Computed values

[vdW-DF-cx] Cu4SnPbTe6 [No. 8] (remark: doubtful: it includes the strain energy of another functional's geometry): ΔH_mix relative to Cu2SnTe3 (Imm2) and Cu2PbTe3 (Imm2) = -1.140 meV atom⁻¹